{"compound": "free-standing (100) slab of tetragonal (P42/nmc) ZrO2 with 8 cation layers", "system": "indexed on a 3.6 × 3.6 × 5.2 Å cell, 2×1 cell, bare", "method": "r²SCAN on r²SCAN+rVV10 geometries", "remark": "not checked against measurements; it may have no barrier to the lower form; only metastable", "surface energy (mean of both faces) [J/m2]": 1.7, "relative energy with the bulk monoclinic (P21/c) phase set to zero [meV per cation]": 566.5, "magnitude of the vacuum-level step across the film [eV]": 1.35}
{"compound": "Cl-terminated Si(100)-(2×1) (one Cl per dimer atom)", "system": "etch step Cl2(g) → Cl (on the site's neighbour Si) + Cl (on the site's own Si), with the surface's Si-Si parted (the first reaction of Cl2 near the Si-Si back bond of (*O)(*Si)(*SiCl)SiCl; O inserted in one of its back bonds), 1.18 nm² cell", "method": "RPBE//r²SCAN+rVV10", "remark": "r2SCAN+rVV10 missed its lab check on barriers; another bond may react more easily", "activation energy from the adsorbed state [eV]": 1.05, "relative TS energy (separated reactants = 0) [eV]": 1.18, "reverse barrier [eV]": 1.96, "overall energy barrier (largest rise from any state to a later one) [eV]": 1.18}
{"compound": "added Pt atom in a-Ni50Ta50", "system": "relaxed from the largest voids, mean over sites", "method": "r²SCAN", "remark": "this method missed its lab check; a learned potential made the glass; single hops understate the barrier to diffusion", "lowest barrier for a single hop [eV]": 1.75}
{"compound": "sinoite (Si2N2O)", "system": "(C(N)–P(Si)) defect complex, in its lowest form at each charge", "method": "HSE06", "remark": "the supercell may bias an open shell's anisotropy; not checked against measurements", "variation in defect formation energy with Fermi level at the top of the valence band, charge state +1, isotropic volume change of -1.5% [meV]": -34, "variation in defect formation energy with Fermi level at the top of the valence band, charge state +1, isotropic volume change of +1.5% [meV]": 22, "change in defect formation energy at -2% biaxial strain in the (001) plane for charge state +1, with the Fermi level at the VBM [meV]": -164, "change in defect formation energy at +2% biaxial strain in the (001) plane for charge state +1, with the Fermi level at the VBM [meV]": 72, "formation energy change ΔE_form at the VBM for defect charge +1 (uniaxial stress ∥ [100], -1% strain) [meV]": -53, "formation energy change ΔE_form at the VBM for defect charge +1 (uniaxial stress ∥ [100], +1% strain) [meV]": 51}
{"compound": "AlH(CH3) on Al/Ni-terminated NiAl(110) with preadsorbed Cp (3.7 nm⁻²)", "system": "1.64 nm² cell", "method": "rev-vdW-DF2", "remark": "this method missed its lab check on clean surfaces", "formation energy relative to Al(s) and CH4(g) [eV]": 0.06}
{"compound": "Pt2Si", "space_group": "I4/mmm", "system": "free-standing 0.8 nm diameter [110] nanowire, 18 atoms per repeat, as Pt12Si6", "method": "PBEsol on rescaled r²SCAN geometries", "remark": "not checked against measurements", "formation energy per atom relative to the parent bulk crystal at 0 K [eV per atom]": 0.932, "excess energy per unit nominal surface area at 0 K [J/m2]": 1.94}
{"compound": "antipolar orthorhombic (Pbca) HfO2 with Ba on 6.25% of the cation sites and Ta on 12.5% of the cation sites", "system": "stress-free, one quasi-random Hf26Ta4Ba2O64 cell", "method": "r²SCAN", "remark": "not checked against measurements", "energy relative to the polar o-phase (Pca2_1) [meV per formula unit]": -15.8}
{"compound": "cassiterite (SnO2)", "system": "(Ga(Sn)–Zn(Sn)) defect complex, charge -2, spin 1/2, about Cs symmetry, nucleus: Sn with 6 O at 2.01 to 2.09 Å, 4.74 Å from the atom with the most spin", "method": "r²SCAN on HSE06 geometries", "net unpaired spin inside the atomic Voronoi polyhedron [electrons]": -0.001}
{"compound": "magnesium oxide (MgO)", "space_group": "Fm-3m", "system": "Os(Mg), charge -1, spin 1/2, about D4h symmetry, nucleus: Mg with 6 O at 2.07 to 2.16 Å, 2.94 Å from the atom with the most spin, mean of 8 alike", "method": "PBEsol on HSE06 geometries", "²⁵Mg NQCC [MHz]": 2.44, "net unpaired spin inside the atomic Voronoi polyhedron [electrons]": 0.005}
{"compound": "monoclinic HfO2", "space_group": "P2_1/c", "system": "(Sc(Hf)–Cu(i)) defect complex, charge +1, spin 1/2, about C1 symmetry, nucleus: Cu with 4 O at 1.90 to 1.93 Å, 1 Sc at 2.51 Å and 1 Hf at 2.59 Å, part of the defect and with the most spin", "method": "DD-PBE0 on HSE06 geometries", "remark": "not checked against measurements", "⁶³Cu quadrupole coupling constant C_Q [MHz]": 20.8}
{"compound": "CH2OH adsorbed on C2H5-precovered Ru(0001) with 5.9 C2H5 per nm²", "system": "1.02 nm² cell", "method": "rev-vdW-DF2", "net QTAIM charge on the adsorbate [e]": -0.29, "adsorption-induced work function change [eV]": 0.12, "highest unscaled harmonic adsorbate frequency ω_max [1/cm]": 3492}
{"compound": "SiO2/Si(001) interface", "system": "Si dangling bond (backed by three Si, a model of the Pb1 centre) near the interface, 0.6 Å into the Si from interface 2, total charge 0, reaction: Si-H + H2S → Si-SH + H2", "method": "HSE06", "remark": "one path at one site in one model; the reactants have a lower arrangement; not checked against measurements", "forward activation energy [eV]": 1.47, "reaction energy (negative = exothermic) [eV]": -0.44}
{"compound": "the reaction Al(EtCp)Cl* → AlCl* + (EtCp)* on Al/Ru-terminated RuAl(110)", "method": "RPBE//rev-vdW-DF2", "remark": "this method puts whole depositions too far uphill; an adsorbate's ring lies on the surface, and has nearly left its metal", "energy change of the surface reaction, each species adsorbed on its own [eV]": -0.47}
{"compound": "gas-phase dissociative ionization e⁻ + BBr3(NHMe2) → BBr2(NHMe2) + Br⁺ + 2 e⁻", "method": "CCSD(T)//ωB97X-D3(BJ)", "remark": "not checked against measurements", "thermodynamic energy threshold E_thr at 0 K [eV]": 15.78}
{"compound": "A-La2O3", "system": "(Al(La)–N(O)) defect complex, charge 0, spin 1/2, on the O site with 6 La at a mean 2.73 Å, about Cs symmetry, nucleus: La with 6 O at 2.36 to 2.85 Å and 1 N at 2.75 Å, 2.75 Å from the atom with the most spin, mean of 2 alike", "method": "PBEsol on HSE06 geometries", "remark": "this charge is never the stable one", "net unpaired spin inside the atomic Voronoi polyhedron [electrons]": -0.003}
{"compound": "intermetallic Ni2Al3", "space_group": "P-3m1", "system": "Li(Ni), rich limits set by the pure elements or spontaneous vacancies, ignoring other compounds", "method": "optB86b-vdW on r²SCAN geometries", "remark": "not checked against measurements", "defect formation energy of dissolved Li, Ni-rich chemical potentials, bulk Li reference [eV]": 1.56, "defect formation energy of dissolved Li, Al-rich chemical potentials, bulk Li reference [eV]": 0.01}
{"compound": "amorphous In-Zn oxide (In:Zn = 1:1)", "system": "In atom (bonded to 5 O and 1 H; to 6 O without the defect; 1.97 Å from the defect) at an O vacancy holding one H (charge +1; as H on metal; the missing O was bonded to 3 In and 1 Zn; nearest metals Zn at 1.8 Å, In at 2.2 Å, In at 2.3 Å, In at 2.8 Å and In at 2.9 Å)", "method": "LAK on r²SCAN geometries", "remark": "such values missed their lab check, which had only other elements; a learned potential made the glass", "¹¹⁵In NQCC (C_Q) [MHz]": 250}
{"compound": "3C-SiC", "space_group": "F-43m", "system": "Mo on Si's site, 3C polytype, charge +1, spin 1/2, about D2d symmetry, nucleus: Si with 4 C at 1.88 to 1.89 Å, 4.36 Å from the atom with the most spin, mean of 4 alike", "method": "PBEsol on HSE06 geometries", "remark": "the isotropic part lacks core polarization", "²⁹Si Fermi contact term [MHz]": -1.60, "²⁹Si anisotropic hyperfine parameter b (with A∥ = a + 2b) [MHz]": -0.20}
{"compound": "hafnium zirconium oxide (HfZrO4)", "space_group": "Pc", "system": "(Al(Zr)–Y(Zr)) defect complex, an ordered alloy, in its lowest form at each charge", "method": "DD-r²SCAN", "remark": "the pair may not be bound; not checked against measurements", "relaxation volume in charge state -2 with the Fermi level at the valence band maximum [Å³]": 4.3, "charge-state -2 relaxation volume, Fermi level pinned to the conduction band edge [Å³]": 0.0, "formation energy shift per percent of tensile biaxial (001) strain, q = -2, at E_F = E_V [meV/%]": -73, "strain coefficient of the formation energy for uniaxial stress along [100], tension positive, charge state q = -2, E_F = VBM [meV/%]": -6}
{"compound": "Ni(iPr-amd)2 adsorbed on Ni/Si-terminated NiSi(111) precovered with 0.6 iPr-amd per nm²", "system": "1.54 nm² cell, iPr-amd: N,N'-diisopropylacetamidinate", "method": "RPBE//rev-vdW-DF2", "remark": "the same calculation in rev-vdW-DF2 missed its lab check on clean surfaces; the surface itself rearranges", "adsorption energy (negative values indicate binding) [eV]": 1.70}
{"compound": "amorphous Ga-Zn oxide (Ga:Zn = 1:2)", "system": "Zn atom (bonded to 4 O; 3.91 Å from the defect) at interstitial H (charge -1; as H on metal; nearest metals Ga at 1.6 Å, Ga at 2.4 Å, Zn at 3.0 Å, Zn at 3.2 Å and Zn at 3.3 Å)", "method": "LAK on r²SCAN geometries", "remark": "such values missed their lab check; a learned potential made the glass; usually not the lowest form at this charge; includes a lasting rearrangement of the glass", "C_Q (e²qQ/h) of ⁶⁷Zn [MHz]": 20.1}
{"compound": "pristine Ta(110)", "system": "adsorbed product of the step TiCl3* → TiCl2* + Cl* (earlier: TiCl4 dissociates at its bond to Cl), coverage 0.81 per nm²", "method": "r²SCAN on r²SCAN+rVV10 geometries", "remark": "may be in another magnetic state; the product may have lower forms", "work function of the adsorbate-covered surface [eV]": 4.04}
{"compound": "hexagonal GaN", "system": "(B(Ga)–F(i)) defect complex, charge 0, C1 but nearly Cs symmetry, local vibrational mode: the highest of 7, shared by the defect's B and F", "method": "r²SCAN", "¹¹B→¹⁰B isotope shift of the harmonic frequency for the defect's B atom [1/cm]": 36.3}
{"compound": "amorphous indium gallium zinc oxide with an atomic ratio of In:Ga:Zn = 3:1:1", "system": "O atom (bonded to 1 In, 1 Ga and 1 Zn; 3.99 Å from the defect) at interstitial H (charge +1; as a hydroxyl; nearest metals In at 2.5 Å, Ga at 2.6 Å, In at 2.7 Å, In at 2.7 Å and In at 2.7 Å)", "method": "r²SCAN", "remark": "such values missed their lab check; a learned potential made the glass", "¹⁷O C_Q [MHz]": 5.19, "asymmetry parameter of the nuclear quadrupole interaction": 0.35}
{"compound": "clean (100) facet of the cubic polymorph of TaN (distorted structure)", "system": "surface Ta atom (bonded to 5 N, and to C of the adsorbate; 0.6 Å below the adsorbate-free surface's top heavy atom; one of 2 alike) beside reacted CF2 (split into C (on N and Ta) and 2 × F (on Ta)), coverage 0.65 per nm²", "method": "r²SCAN on r²SCAN+rVV10 geometries", "remark": "the thin slab distorts; the surface is metastable, as it has a lower form; other products may be lower", "Q_Bader of Ta (ground state) [e]": 1.89, "Ta Bader charge (core-hole state, incl. hole charge) [e]": 1.39}
{"compound": "hexagonal GeO2", "system": "Ni(i), in the growth that favours it most, with chemical potentials relative to the elements of -0.22 eV for Ni", "method": "r²SCAN with HSE06 band edges", "remark": "a lower state may be missing; the defect may not keep this charge in a larger cell; an unsure finite-size correction; not checked against measurements", "formation energy at the VBM for charge state +4 [eV]": -4.05}
{"compound": "cubic BAs", "space_group": "F-43m", "system": "(As(B)–V(B)) defect complex, in its lowest form at each charge", "method": "r²SCAN", "remark": "not checked against measurements", "charge-state transition level (0/-) referenced to the VBM [eV]": 0.53, "pressure coefficient of the (0/-1) charge transition level with respect to the valence band edge [meV/GPa]": -3, "linear pressure coefficient of E_CBM − ε(0/-1) [meV/GPa]": -4}
{"compound": "surface reaction AlH(CH3)2(a) → AlH(CH3)(a) + CH3(a) on Al-terminated Al3Ti(110) with I preadsorbed at 6.4 atoms nm⁻²", "system": "1.4 nm² cell", "method": "rev-vdW-DF2", "remark": "this method missed its lab check on clean surfaces' barriers; the layer has a lower arrangement that the search missed; the surface itself rearranges; counts from the reactant's rearranged layer; it binds differently on the clean surface; the clean surface's value is doubtful", "coverage-induced shift of the transition-state energy from its clean-surface value, both relative to the gas phase [eV]": 1.06}
{"compound": "hydroxylated β-Ga2O3(010) at a terminal OH coverage of 5.8 nm⁻² and a bridging OH coverage of 5.8 nm⁻²", "system": "Sn atom (in C4H12N2Sn; bonded to 2 N, and to 4 O of the surface) of the adsorbed product of the step O-H* + O-Sn(NMe2)3* → (O)2Sn(NMe2)2* + HNMe2 (earlier: Sn(NMe2)4 binds at O-H and loses NMe2 as HNMe2), coverage 0.73 per nm²", "method": "r²SCAN+rVV10", "remark": "the product may have lower forms", "smallest bonded Sn–N distance [Å]": 2.04, "longest Sn–N bond [Å]": 2.07, "shortest Sn(adsorbate)–O(surface) bond length [Å]": 2.09, "max. Sn-O bond length (adsorbate-substrate) [Å]": 2.21, "z coordinate relative to the highest non-hydrogen atom of the slab without adsorbate [Å]": 0.0}
{"compound": "wurtzite AlN", "space_group": "P6_3mc", "system": "(Ti(Al)–Y(Al)) defect complex, charge -1, spin 1, about Cs symmetry, nucleus: Ti with 5 N at 2.04 to 2.69 Å, part of the defect and with the most spin", "method": "DD-PBE0 on HSE06 geometries", "remark": "not checked against measurements", "⁴⁷Ti QCC [MHz]": 9.10}
{"compound": "Al(CH3)2 adsorbed on Al/Rh-terminated RhAl(110) precovered with 7.9 CH3 per nm²", "system": "1.01 nm² cell", "method": "rev-vdW-DF2", "minimum adsorbate–surface Al–Rh distance [Å]": 2.49, "Al-C bond length of the adsorbed species [Å]": 2.00, "C-H bond length of the adsorbed species [Å]": 1.10}
{"compound": "clean GaAs(110)", "system": "reaction Zn(C2H5)2(g) → ZnC2H5* + C2H5* (dissociative adsorption; ZnC2H5 goes to the As atom and C2H5 to the Ga atom) at two top atoms that face each other across a trough (bare Ga and bare As), 1.35 nm² cell", "method": "HSE06-D3(BJ)//r²SCAN+rVV10", "remark": "r2SCAN+rVV10 missed its lab check on barriers", "activation energy from the adsorbed state [eV]": 0.06, "saddle-point energy relative to the separated reactants [eV]": -1.08, "reverse barrier [eV]": 0.22, "overall energy barrier (largest rise from any state to a later one) [eV]": 0.06}